YBaIO6 [P312, No. 149]
functional: r²SCAN
hydrostatic piezoelectric coefficient: 0.0 pC/N
largest piezoelectric shear coefficient: 11.7 pC/N
largest coupling of a shear thickness vibration: 4.3 %

MgBaS2 [Cmc2_1, No. 36]
functional: r2SCAN+rVV10
hydrostatic piezoelectric coefficient: 1.3 pC/N
least principal strain coefficient in a field along the polar axis: -11.0 pC/N
largest piezoelectric shear coefficient: 22.2 pC/N
largest coupling of a shear thickness vibration: 8.6 %

SnCaLi2S4 [I-42m, No. 121]
functional: r²SCAN
hydrostatic piezoelectric coefficient: 0.0 pC/N
largest piezoelectric shear coefficient: 143.8 pC/N
largest coupling of a shear thickness vibration: 33.6 %

Sm3CuSnS7 [P63]
functional: r²SCAN
hydrostatic piezoelectric coefficient: 11.7 pC/N
least principal strain coefficient in a field along the polar axis: -14.7 pC/N
largest piezoelectric shear coefficient: 43.9 pC/N
largest coupling of a shear thickness vibration: 14.6 %

AlCaSiN3 [Cc, No. 9]
functional: r²SCAN
hydrostatic piezoelectric coefficient: 0.6 pC/N
largest piezoelectric shear coefficient: 6.7 pC/N
largest coupling of a shear thickness vibration: 4.3 %

Li2PO2N [Cmc2_1, No. 36]
functional: r²SCAN
hydrostatic piezoelectric coefficient: 0.4 pC/N
least principal strain coefficient in a field along the polar axis: -3.2 pC/N
largest piezoelectric shear coefficient: 6.6 pC/N
largest coupling of a shear thickness vibration: 5.0 %

MgBaSe2 [Cmc2_1, No. 36]
functional: r2SCAN+rVV10
hydrostatic piezoelectric coefficient: 10.9 pC/N
least principal strain coefficient in a field along the polar axis: -48.3 pC/N
largest piezoelectric shear coefficient: 98.8 pC/N
largest coupling of a shear thickness vibration: 39.0 %

AlInN2 [Pna2_1, No. 33]
functional: r²SCAN
hydrostatic piezoelectric coefficient: 0.0 pC/N
least principal strain coefficient in a field along the polar axis: -2.8 pC/N
largest piezoelectric shear coefficient: 7.4 pC/N
largest coupling of a shear thickness vibration: 5.6 %

NaMgSeCl [Pmc21]
functional: r²SCAN
hydrostatic piezoelectric coefficient: 1.5 pC/N
least principal strain coefficient in a field along the polar axis: -15.0 pC/N
largest piezoelectric shear coefficient: 35.3 pC/N
largest coupling of a shear thickness vibration: 19.2 %

rhombohedral ZrPbO3 [R3c, No. 161]
functional: r²SCAN
hydrostatic piezoelectric coefficient: 48.4 pC/N
least principal strain coefficient in a field along the polar axis: 11.3 pC/N
largest piezoelectric shear coefficient: 105.7 pC/N
largest coupling of a shear thickness vibration: 41.0 %

Li2CdSiO4 [Pmn21]
functional: r²SCAN
hydrostatic piezoelectric coefficient: 0.7 pC/N
least principal strain coefficient in a field along the polar axis: -5.3 pC/N
largest piezoelectric shear coefficient: 13.4 pC/N
largest coupling of a shear thickness vibration: 12.6 %

SnAgLa3S7 [P6_3, No. 173]
functional: r²SCAN
hydrostatic piezoelectric coefficient: 3.7 pC/N
least principal strain coefficient in a field along the polar axis: -13.2 pC/N
largest piezoelectric shear coefficient: 34.2 pC/N
largest coupling of a shear thickness vibration: 10.8 %

Nb3Na2KO9 [P3c1, No. 158]
functional: r2SCAN+rVV10
hydrostatic piezoelectric coefficient: 16.4 pC/N
least principal strain coefficient in a field along the polar axis: 1.3 pC/N
largest piezoelectric shear coefficient: 228.2 pC/N
largest coupling of a shear thickness vibration: 69.9 %

Li3H2F [Cmc2_1, No. 36]
functional: r²SCAN
hydrostatic piezoelectric coefficient: 25.1 pC/N
least principal strain coefficient in a field along the polar axis: -40.3 pC/N
largest piezoelectric shear coefficient: 110.2 pC/N
largest coupling of a shear thickness vibration: 53.8 %

Li3NaI4 [P3m1, No. 156]
functional: r2SCAN+rVV10
hydrostatic piezoelectric coefficient: 4.0 pC/N
least principal strain coefficient in a field along the polar axis: -7.0 pC/N
largest piezoelectric shear coefficient: 39.2 pC/N
largest coupling of a shear thickness vibration: 10.6 %

RbAlSiO4 [Pna21]
functional: r²SCAN
hydrostatic piezoelectric coefficient: 1.1 pC/N
least principal strain coefficient in a field along the polar axis: -2.8 pC/N
largest piezoelectric shear coefficient: 10.9 pC/N